Simulation summary

fluorinated rutile SnO2(110) slab with 9.3 surface F per nm², ligand transfer F* + Sn(acac)2 → acac* + SnF(acac), which hands acac to a top Sn atom (originally bonded to 5 O and 1 F), in-plane supercell area: 1.29 nm2 | r²SCAN+rVV10 (remark: sensitive to the slab's thickness) | zero-point correction to ΔE_r, non-interacting reactants to non-interacting products: 0.00 eV
CTa [No. 225], interstitial Cr (Cr_i) diffusion | DFT (r2SCAN) | net Bader charge of the Cr atom in the transition state: 0.64 e | m_Cr at the TS: 0 μB | relaxation volume at the saddle point: 18.4 Å^3 | shortest Cr–C separation in the transition-state geometry: 1.85 Å | shortest Cr–Ta separation in the transition-state geometry: 2.03 Å
Si, Li interstitial complexed with substitutional Pt, spin magnetic moments of 0 and 1 μB in charge states +1 and 0, respectively | DFT (r2SCAN) (remark: the spin is unsure) | mass-weighted displacement ΔQ between charge states +1 and 0: 1.36 amu^½ Å | peak atomic displacement for the +1/0 charge-state pair: 0.08 Å
bilayer GaSe-structure Ga2SeTe in AbbA BccB stacking with Se faces meeting at the interface (Te-Ga-Ga-Se below, Se-Ga-Ga-Te above), stacking sequence read from the bottom up, capital letters denote anions | HSE06 on r²SCAN+rVV10 geometries (remark: not checked against measurements) | calculated E_gap: 1.83 eV
the gas-phase dissociative ionization e⁻ + PMe2(SMe) → PMe2 + SMe⁺ (rearranged) + 2 e⁻ | r²SCAN-D4//ωB97X-D3(BJ) (remark: not checked against measurements) | E_th (thermochemical, 0 K): 10.69 eV
second transition state of water attack on the SiGe model cluster Si(OH)3-Ge(GeH3)3 in aqueous solution (Si–Ge cleavage pathway), 3 further explicit waters, in pure water, associative path; at this point: Si-Ge breaks | B3LYP-D4/C-PCM | Si-Ge bond distance (bond to the leaving group): 3.026 Å | magnitude of the imaginary wavenumber: 75 cm^-1
the gas-phase dissociative ionization e⁻ + BH(NMe2)2 → BH(NMe2) + NMe2⁺ (rearranged) + 2 e⁻ | B2GP-PLYP-D3(BJ)//ωB97X-D3(BJ) (remark: not checked against measurements) | E_th (thermochemical, 0 K): 10.48 eV
reaction 3 MoO2Cl2(g) + 4 N2H4(g) → Mo(s) + 2 MoOCl3(g) + 4 H2(g) + 4 N2(g) + 4 H2O(g) | rev-vdW-DF2 (remark: this method missed its lab check, putting depositions too far uphill) | ZPE-uncorrected reaction energy (electronic energies only): -0.17 eV | reaction free energy ΔG(T = 200 °C, p_i = 1 bar for each gas): -6.05 eV | reaction free energy ΔG(T = 300 °C, p_i = 1 bar for each gas): -7.02 eV | reaction free energy ΔG(T = 400 °C, p_i = 1 bar for each gas): -8.02 eV